Simulation summary

diffusive transport of indium along the Cu(111)/TiN(111) coincidence interface (TiN terminated by Ti) (4:3 coincidence cell, rotation angle 30°, TiN strained by -2.4% and -2.4%) was studied in r2SCAN (remark: this method missed its lab check; an idealized interface; may depend on the cell's width), where its energy of the In interstitial or interstitialcy above the most stable state of In there equals 3.47 eV.